First-principles data

The (10-10) surface plane of hexagonal Hf3Ti3GeSi2 (P-62m, no. 189) (18.1 Å film) was studied in DFT (r2SCAN), where its electron work function equals 3.88 eV.

Within DFT (r2SCAN), a slab cut parallel to the (110) plane of Sr2Ir (about 8 Å thick, with Rh for the outermost Ir) is found to have an electron work function of 2.80 eV.

The (100) surface plane of tetragonal Y3Fe2B2N3 (I4/mmm, no. 139) (3.4 Å film) was studied in optB86b-vdW+SOC, where its electron work function equals 3.24 eV.

The (110) surface of Sr2In3Bi2 (C2/m) (14.2 Å film) was studied in DFT-PBEsol, where its electron work function equals 3.24 eV.